Calculated properties

According to r2SCAN on r2SCAN+rVV10 geometries, a surface O atom (bonded to H and Hf, and to Si of the adsorbate; 0.3 Å above the adsorbate-free surface's top heavy atom) beside intact adsorbed SiMeCl3 on OH-terminated m-HfO2(-111) (terminal OH: 2.3 nm⁻², bridging OH: 2.3 nm⁻²) (θ = 0.76 nm⁻²) (remark: at best metastable, as a reacted form is lower) has a ground-state partial charge on O from Bader analysis of -1.47 e and a QTAIM charge of O in the presence of the core hole, including the hole's charge of -0.92 e.